DFT results

Formula & Space group & Theory & Remark & Energy per atom referenced to the Pmmn atomic arrangement [meV/atom] \\
\hline
Zr2CN & Fmmm & SevenNet-l3i5 (machine-learned potential) & - & 2.082 \\
PtInSn & P-4m2 & WC & doubtful: it includes the strain energy of another functional's geometry & 0.015 \\
HfZrO4 & I-42m & PBE0 & doubtful: it includes the strain energy of another functional's geometry & -0.308 \\